Simulation summary

Compound, Case, Theory, Remark, Result
"P42/nmc tetragonal Hf0.5Zr0.5O2, Mn on 9.38% of cation sites, compensating O vacancies on 4.69% of O sites", "no applied stress, one SQS realization with cell contents Zr15Hf14Mn3O61", LDA, "the same calculation in r2SCAN+rVV10 missed its lab check; the tetragonal cell is distorted, and is tetragonal only on average; linear only in small fields", "⟨ε^S⟩, static relative permittivity 29.2; smallest principal static relative permittivity, strain-clamped 25.7; ε2^S (static, ε1^S ≤ ε2^S ≤ ε3^S, principal values) 29.1; largest principal static εr at constant strain 33.0"
t-phase ZrO2 (space group P42/nmc) with 9.38 cation% Sc and 9.38 cation% V, "no applied stress, one SQS realization with cell contents Zr26Sc3V3O64", LDA, "the same calculation in r2SCAN+rVV10 missed its lab check; the cell is held, and may deform if free", "⟨ε^S⟩, static relative permittivity 38.9; smallest principal static relative permittivity, strain-clamped 22.4; ε2^S (static, ε1^S ≤ ε2^S ≤ ε3^S, principal values) 43.9; largest principal static εr at constant strain 50.4"
"(001)-stacked superlattice of SrO and BaO, both in the sodium chloride structure", "1 and 1 cation planes in turn, stress-free, space group P4mm, pseudocubic axes a ≤ b, single domain at 0 K and fixed strain", LDA, "not checked against measurements; functionals disagree over twofold along one direction; functionals disagree on whether it's polar; the cell is polar, so this may be a frozen ferroelectric's response", orientationally averaged static dielectric constant 32.8; static dielectric constant perpendicular to the layers 19.8; εs along a 39.3; static permittivity εb 39.3; c-axis static κ 19.8
t-phase Hf0.5Zr0.5O2 (space group P42/nmc) with 25 cation% Ce, "no applied stress, one SQS realization with cell contents Hf12Zr12Ce8O64", LDA, the same calculation in r2SCAN+rVV10 missed its lab check, "⟨ε^S⟩, static relative permittivity 41.1; smallest principal static relative permittivity, strain-clamped 25.7; ε2^S (static, ε1^S ≤ ε2^S ≤ ε3^S, principal values) 44.1; largest principal static εr at constant strain 53.4"
t-phase ZrO2 (space group P42/nmc) with 6.25 cation% Si and 6.25 cation% Ti, "no applied stress, one SQS realization with cell contents Zr28Si2Ti2O64", PBEsol, "the same calculation in r2SCAN+rVV10 missed its lab check; the tetragonal cell is distorted, and is tetragonal only on average; the cell is held, and may deform if free", "⟨ε^S⟩, static relative permittivity 50.5; smallest principal static relative permittivity, strain-clamped 20.8; ε2^S (static, ε1^S ≤ ε2^S ≤ ε3^S, principal values) 52.5; largest principal static εr at constant strain 78.2"
polar orthorhombic (Pca21) HfO2 with Ce on 6.25% of the cation sites, "(111) film at -3% biaxial strain, one quasi-random Hf30Ce2O64 cell", r2SCAN, not checked against measurements, "⟨ε^S⟩, static relative permittivity 21.8; κ along the surface normal of the film (static, fixed strain) 24.0; average ion-clamped dielectric constant ε∞ 4.87; clamped static relative permittivity along a (long axis) 19.0; constant-strain static dielectric constant, b-axis component 23.0; ε33^S (static, polar axis c) 23.4"
Ba-alloyed SrTiO3 perovskite with 1 Ba on the Sr sublattice per 4 formula units, "(110) film at 0% biaxial strain, space group Pm, pseudocubic axes a ≤ b, single domain at 0 K and fixed strain", LDA, "the same calculation in r2SCAN+rVV10 missed its lab check; functionals disagree over twofold along one direction; for one orientation of the dopants; the cell is polar, so this may be a frozen ferroelectric's response; its symmetry isn't settled; omits the quantum motion that keeps real SrTiO3 non-polar", orientationally averaged static dielectric constant 419; out-of-plane static κ 296; εs along a 382; static permittivity εb 382; c-axis static κ 493
P21/c ZrO2 with 12.5% of the cations replaced by Sn, "no applied stress, one SQS realization with cell contents Zr28Sn4O64", PBEsol, -, "⟨ε^S⟩, static relative permittivity 20.2; smallest principal static relative permittivity, strain-clamped 16.6; ε2^S (static, ε1^S ≤ ε2^S ≤ ε3^S, principal values) 20.9; largest principal static εr at constant strain 23.0"
"P42/nmc tetragonal HfO2, Mg on 6.25% of cation sites, compensating O vacancies on 3.12% of O sites", "epitaxially strained to the (001) plane of the polar phase at 0% biaxial strain, in its own lowest-energy orientation, single Hf30Mg2O62 SQS", r2SCAN+rVV10, "this method missed its lab check; the tetragonal cell is distorted, and is tetragonal only on average", "⟨ε^S⟩, static relative permittivity 31.3; clamped static out-of-plane κ for a fourfold axis lying in the film plane 35.8; smallest principal static relative permittivity, strain-clamped 19.1; ε2^S (static, ε1^S ≤ ε2^S ≤ ε3^S, principal values) 33.8; largest principal static εr at constant strain 41.1"
Ba-alloyed SrTiO3 perovskite with 4 Ba on the Sr sublattice per 8 formula units, "one quasi-random cell, (001) film clamped to the lattice of SrMoO3, space group Cc, pseudocubic axes a ≤ b, single domain at 0 K and fixed strain", r2SCAN+rVV10 with PBEsol's Born charges and ε∞, "this method missed its lab check; functionals disagree over twofold along one direction; for one orientation of the dopants; the cell is polar, so this may be a frozen ferroelectric's response; omits the quantum motion that keeps real SrTiO3 non-polar", orientationally averaged static dielectric constant 129; out-of-plane static κ 218; εs along a 83.8; static permittivity εb 83.8; c-axis static κ 218
anatase TiO2 with 2 Pb for Ti and 2 O vacancies in 8 formula units, "lowest arrangement found, stress-free, space group P-1, the ideal anatase cell's axes a ≤ b, single domain at 0 K and fixed strain", LDA, the same calculation in r2SCAN+rVV10 missed its lab check; the anatase cell is probably only metastable, orientationally averaged static dielectric constant 18.2; εs along a 17.6; static permittivity εb 15.8; c-axis static κ 21.2
P21/c Hf0.5Zr0.5O2 with 6.25% of the cations replaced by Ce, "epitaxially strained to the (001) plane of the polar phase at +2% biaxial strain, in its own lowest-energy orientation, single Hf15Zr15Ce2O64 SQS", r2SCAN+rVV10, not checked against measurements, "⟨ε^S⟩, static relative permittivity 19.3; clamped static ε⊥ with the long axis and the twofold axis in-plane 21.9; average ion-clamped dielectric constant ε∞ 4.83; smallest principal static relative permittivity, strain-clamped 16.4; ε2^S (static, ε1^S ≤ ε2^S ≤ ε3^S, principal values) 19.6; largest principal static εr at constant strain 21.9"
tetragonal (P42/nmc) HfO2 with Y on 12.5% of the cation sites and Nb on 12.5% of the cation sites, "stress-free, one quasi-random Hf24Y4Nb4O64 cell", HSE06, "the same calculation in r2SCAN+rVV10 missed its lab check; the tetragonal cell is distorted, and is tetragonal only on average", "⟨ε^S⟩, static relative permittivity 36.4; smallest principal static relative permittivity, strain-clamped 22.2; ε2^S (static, ε1^S ≤ ε2^S ≤ ε3^S, principal values) 39.7; largest principal static εr at constant strain 47.1"
polar orthorhombic (space group No. 29) ZrO2 co-substituted with Al (3.12% of cation sites) and Gd (3.12% of cation sites) plus compensating O-site vacancies (1.56% of O sites), "no applied stress, one SQS realization with cell contents Zr30AlGdO63", PBEsol, -, "⟨ε^S⟩, static relative permittivity 26.8; clamped static relative permittivity along a (long axis) 21.9; constant-strain static dielectric constant, b-axis component 28.8; ε33^S (static, polar axis c) 29.7"
anatase TiO2 with 2 Al for Ti and 1 O vacancy in 12 formula units, "one quasi-random cell, stress-free, space group P1, the ideal anatase cell's axes a ≤ b, single domain at 0 K and fixed strain", LDA, the same calculation in r2SCAN+rVV10 missed its lab check, orientationally averaged static dielectric constant 28.5; εs along a 29.1; static permittivity εb 35.9; c-axis static κ 20.4
"Ge-doped t-Hf0.5Zr0.5O2 (P42/nmc) with 3.12% cation substitution and 1.56% of O sites vacant, the vacancies left uncompensated", "no applied stress, one SQS realization with cell contents Zr16Hf15GeO63", r2SCAN, "the same calculation in r2SCAN+rVV10 missed its lab check; the tetragonal cell is distorted, and is tetragonal only on average; functionals disagree widely", "⟨ε^S⟩, static relative permittivity 36.8; smallest principal static relative permittivity, strain-clamped 21.0; ε2^S (static, ε1^S ≤ ε2^S ≤ ε3^S, principal values) 40.8; largest principal static εr at constant strain 48.7"
"P42/nmc tetragonal ZrO2, Y on 12.5% of cation sites, compensating O vacancies on 3.12% of O sites", "epitaxially strained to the (111) plane of the polar phase at +2% biaxial strain, in its own lowest-energy orientation, single Zr28Y4O62 SQS", r2SCAN, "the same calculation in r2SCAN+rVV10 missed its lab check; the tetragonal cell is distorted, and is tetragonal only on average; linear only in small fields", "⟨ε^S⟩, static relative permittivity 42.1; clamped static out-of-plane κ for a fourfold axis about 55° to the film normal 30.0; smallest principal static relative permittivity, strain-clamped 27.8; ε2^S (static, ε1^S ≤ ε2^S ≤ ε3^S, principal values) 38.2; largest principal static εr at constant strain 60.2"
cation-codoped polar orthorhombic HfO2 containing La (12.5% of cation sites) and W (6.25% of cation sites), "no applied stress, one SQS realization with cell contents Hf26La4W2O64", LDA, -, "⟨ε^S⟩, static relative permittivity 25.5; clamped static relative permittivity along a (long axis) 21.2; constant-strain static dielectric constant, b-axis component 29.4; ε33^S (static, polar axis c) 26.0"
polar orthorhombic (Pca21) HfO2 with Er on 6.25% of the cation sites and compensating vacancies on 1.56% of the O sites, "(111) film, 0% biaxial strain, one Hf30Er2O63 SQS", LDA, not checked against measurements, "⟨ε^S⟩, static relative permittivity 21.1; κ along the surface normal of the film (static, fixed strain) 21.0; average ion-clamped dielectric constant ε∞ 5.09; clamped static relative permittivity along a (long axis) 18.8; constant-strain static dielectric constant, b-axis component 22.9; ε33^S (static, polar axis c) 21.7"
"P42/nmc tetragonal Hf0.5Zr0.5O2, Gd on 6.25% of cation sites, compensating O vacancies on 1.56% of O sites", "epitaxially strained to the (001) plane of the polar phase at 0% biaxial strain, in its own lowest-energy orientation, single Hf15Zr15Gd2O63 SQS", PBEsol, "the same calculation in r2SCAN+rVV10 missed its lab check; the tetragonal cell is distorted, and is tetragonal only on average", "⟨ε^S⟩, static relative permittivity 35.6; clamped static out-of-plane κ for a fourfold axis lying in the film plane 41.8; smallest principal static relative permittivity, strain-clamped 21.9; ε2^S (static, ε1^S ≤ ε2^S ≤ ε3^S, principal values) 41.9; largest principal static εr at constant strain 43.0"
t-phase Hf0.5Zr0.5O2 (space group P42/nmc) with 6.25 cation% Ge, "epitaxially strained to the (111) plane of the polar phase at +3% biaxial strain, in its own lowest-energy orientation, single Hf15Zr15Ge2O64 SQS", LDA, "the same calculation in r2SCAN+rVV10 missed its lab check; the tetragonal cell is distorted, and is tetragonal only on average", "⟨ε^S⟩, static relative permittivity 31.7; clamped static out-of-plane κ for a fourfold axis about 55° to the film normal 26.8; smallest principal static relative permittivity, strain-clamped 21.0; ε2^S (static, ε1^S ≤ ε2^S ≤ ε3^S, principal values) 29.7; largest principal static εr at constant strain 44.4"
polar orthorhombic (space group No. 29) Hf0.5Zr0.5O2 co-substituted with La (6.25% of cation sites) and Ce (3.12% of cation sites) plus compensating O-site vacancies (1.56% of O sites), "no applied stress, one SQS realization with cell contents Zr15Hf14La2CeO63", r2SCAN+rVV10, -, "⟨ε^S⟩, static relative permittivity 24.9; clamped static relative permittivity along a (long axis) 21.5; constant-strain static dielectric constant, b-axis component 26.1; ε33^S (static, polar axis c) 27.0"
anatase-phase TiO2, "(112) film coherently strained by -1% in plane, C2/c, undistorted anatase frame with a ≤ b, monodomain at 0 K and fixed strain", LDA, the same calculation in r2SCAN+rVV10 missed its lab check, orientationally averaged static dielectric constant 43.4; out-of-plane static κ 49.3; εs along a 51.6; static permittivity εb 51.6; c-axis static κ 26.9
tetragonal (P42/nmc) HfO2 with Pr on 12.5% of the cation sites and compensating vacancies on 3.12% of the O sites, "stress-free, one quasi-random Hf28Pr4O62 cell", r2SCAN+rVV10, "this method missed its lab check; the tetragonal cell is distorted, and is tetragonal only on average; the cell is held, and may deform if free", "⟨ε^S⟩, static relative permittivity 50.4; smallest principal static relative permittivity, strain-clamped 23.9; ε2^S (static, ε1^S ≤ ε2^S ≤ ε3^S, principal values) 60.5; largest principal static εr at constant strain 66.9"